Simulation summary

formula & system & method & remark & result \\
\hline
rearranged F-bearing amorphous Al$_2$O$_3$ surface in which 0.9 O atoms per nm² have each been replaced by 2 F & simulation cell with a 1.11 nm² cross-section parallel to the surface & r2SCAN+rVV10 & from a provisional projection; one patch of a glass that a learned potential made & mean F–Al pair ICOHP for added F located more than 0.6 Å below the topmost of its 2 bonded Al -5.30 eV; ICOBI_avg(F–Al) for introduced F bound to 2 Al (the highest of them more than 0.6 Å above that F) 0.39 \\
AlN(10-10), with one OH on each top Al and one H on each top N, after adsorbing 4.3 HF per nm² & simulation cell with a 0.93 nm² cross-section parallel to the surface & r2SCAN+rVV10 & a rebuilt layer, which a real surface needn't reach; from a provisional projection; the starting surface has a lower form & average ICOHP of the F-Al bonds for added F coordinated to 1 Al -7.13 eV; mean F-Al bond order (ICOBI) for added F bonded to 1 Al 0.55 \\
F-covered Al(110) at a coverage of 13.3 F atoms/nm², starting from the clean surface & simulation cell with a 0.90 nm² cross-section parallel to the surface & r2SCAN+rVV10 & a rebuilt layer, which a real surface needn't reach; from a provisional projection & mean F–Al pair ICOHP for added F located more than 0.6 Å below the topmost of its 2 bonded Al -5.00 eV; ICOBI_avg(F–Al) for introduced F bound to 2 Al (the highest of them more than 0.6 Å above that F) 0.37 \\